When Tl2Pu3TeO12 (P-1, triclinic) is calculated with r²SCAN+U, the heat of formation is -2.14 eV atom⁻¹.
We ran r²SCAN+rVV10 on Pr5C2Br8 (P-1) and found that its heat of formation is -1.76 eV atom⁻¹.
When Rb2USnSe4 (P2/m, monoclinic) is calculated with r²SCAN+rVV10, the heat of formation is -1.31 eV atom⁻¹.
We ran DFT-r2SCAN on Th6Mn23-type Zr6Fe23 and found that its heat of formation is -0.13 eV atom⁻¹.
We ran r²SCAN+rVV10 on C12H18Cl4N4Zn (P-1) and found that its heat of formation is -0.33 eV atom⁻¹.
When La2AlGe (P2_1/m, monoclinic) is calculated with DFT-r2SCAN, the heat of formation is -0.75 eV atom⁻¹.
We ran DFT-r2SCAN on URuSn (P-62m, hexagonal) and found that its heat of formation is -0.41 eV atom⁻¹.
When Ta2NbSe6 (C2/m, monoclinic) is calculated with r²SCAN+rVV10, the heat of formation is -0.94 eV atom⁻¹.
We ran DFT-r2SCAN on SrGa2Ge2 (Pnma) and found that its heat of formation is -0.41 eV atom⁻¹.
We ran r²SCAN+rVV10 on Ba2AgPuS5 (Cmc2_1, orthorhombic) and found that its heat of formation is -1.70 eV atom⁻¹.
We ran r²SCAN+rVV10 on NaPbNpCl6 (P-31c, trigonal) and found that its heat of formation is -2.00 eV atom⁻¹.
When TaMoSe2S2 (P-6m2) is calculated with r²SCAN+rVV10, the heat of formation is -0.98 eV atom⁻¹.
Measurements on TiCl3 (phase not stated) find a formation enthalpy of -172.3 kcal/mol (298 K, reduction equilibria). When TiCl3 (P-1) is calculated with r²SCAN+U+rVV10, the heat of formation is -1.90 eV atom⁻¹.
We ran DFT-r2SCAN on La2HfN2Se2 (I4/mmm, tetragonal) and found that its heat of formation is -2.08 eV atom⁻¹.
We ran r²SCAN+rVV10 on Na2AuSb2 (C2/m, monoclinic) and found that its heat of formation is -0.40 eV atom⁻¹.
When K3PdH3 (P4_2/mnm, tetragonal) is calculated with DFT-r2SCAN, the heat of formation is -0.29 eV atom⁻¹.
We ran DFT-r2SCAN on Hf3Pt12Sn (P4/mmm, tetragonal) and found that its heat of formation is -0.97 eV atom⁻¹.
We ran DFT-r2SCAN on ZrCo8Zn3 (P3m1, trigonal) and found that its heat of formation is -0.03 eV atom⁻¹.
We ran r²SCAN+U on BaFeF6 (I4/mmm) and found that its heat of formation is -2.89 eV atom⁻¹.
We ran r²SCAN+rVV10 on Sr3In2As4 (C2/m, monoclinic) and found that its heat of formation is -1.01 eV atom⁻¹.
We ran DFT-r2SCAN on Sr2Pt5Si4 (Fmmm, orthorhombic) and found that its heat of formation is -0.88 eV atom⁻¹.
We ran DFT-r2SCAN on CaMg6Zr (P4/mmm) and found that its heat of formation is 0.01 eV atom⁻¹.
When La3NiAu3 (Imm2) is calculated with DFT-r2SCAN, the heat of formation is -0.75 eV atom⁻¹.
When half-Heusler TiPtGe (F-43m, cubic) is calculated with DFT-r2SCAN, the heat of formation is -0.97 eV atom⁻¹.
When CeNi(BO3)2 (R-3, rhombohedral) is calculated with r²SCAN+U, the heat of formation is -2.68 eV atom⁻¹.
When SrMgIn2 (Cmcm, orthorhombic) is calculated with DFT-r2SCAN, the heat of formation is -0.42 eV atom⁻¹.
When Ba2PuZrO6 (Fm-3m) is calculated with r²SCAN+U, the heat of formation is -3.51 eV atom⁻¹.
We ran DFT-r2SCAN on Ag2ZnAl (Cm, monoclinic) and found that its heat of formation is -0.04 eV atom⁻¹.
When Fr3YF7 (Cm, monoclinic) is calculated with DFT-r2SCAN, the heat of formation is -3.20 eV atom⁻¹.
When LaNpO2S (P3m1) is calculated with DFT-r2SCAN, the heat of formation is -3.30 eV atom⁻¹.
We ran DFT-r2SCAN on Sc6PtZn3 (P21/m) and found that its heat of formation is -0.49 eV atom⁻¹.
We ran DFT-r2SCAN on Mg3HfPd12 (P4/mmm, tetragonal) and found that its heat of formation is -0.57 eV atom⁻¹.